{"compound": "As dangling bond (backed by one Al, one Ga and one In) with added NH2 near the interface of Al2O3 on As-terminated In0.5Ga0.5As(001)", "system": "0.8 Å inside In₀.₅Ga₀.₅As from interface 2, where its bottom As-terminated (001) surface meets Al₂O₃", "method": "HSE06 hybrid DFT", "remark": "one site in one model; shallow levels aren't counted; a lower structure may be missing; the passivant also bonds to other atoms", "defect charge q stable over the whole In₀.₅Ga₀.₅As bandgap [e]": 0.00}